Calculated properties

Ge₅SiN₈ (I4̄, no. 82) | HSE06 | calculated widest gap in the density of states around EF 3.838 eV | calculated gap between the highest occupied and lowest unoccupied levels 3.838 eV
SnGe2N4 (P21/m), neutral Ge vacancy (site 1 of 2), 28-atom cell, from the pure elements | PBE+D3 (remark: doubtful: it includes the strain energy of another functional's geometry) | defect formation enthalpy ΔHf 7.9 eV
FeB-type HfSi (Pnma), (100) surface, 6.8 Å film | r2SCAN | N(E) within ~0.2 eV of EF 0.399 states/eV per atom
InBeN (Cmce, no. 64), (001) surface, 10.1 Å film | r2SCAN | work function φ 4.4 eV